DFT results

## NaKTl2Br4 (Cmmm)
PBEsol results
mean atomic volume: 33.3 Å^3/atom

## Ta4WCr (P4/mmm)
PET-OMat-S (machine-learned potential) results
elastic stiffness c44: 34.73 GPa
VRH Poisson's ratio: 0.391
longitudinal sound velocity vl (polycrystalline): 4.159 km s⁻¹
transverse wave speed cT in a polycrystalline solid: 1.761 km s⁻¹
Debye characteristic temperature from elastic data: 231.5 K

## Ga4SiGe3O14 (R-3m)
r²SCAN+D3(BJ) results
mean atomic volume: 9.3 Å^3/atom

## Cd3Hg2Te5 (Imm2)
PET-OMat-S+D3(BJ) (machine-learned potential) results
G_Hill: 10.88 GPa
E_VRH: 29.84 GPa
VRH Poisson's ratio: 0.371
longitudinal sound velocity vl (polycrystalline): 2.851 km s⁻¹
transverse wave speed cT in a polycrystalline solid: 1.289 km s⁻¹
Debye characteristic temperature from elastic data: 132.4 K